Computed values

rev-vdW-DF2 predicts that CTl₄Cl₆O (#160) has a computed band gap of 0.8 eV.
LDA gives wurtzite MgS a computed band gap of 3.2 eV.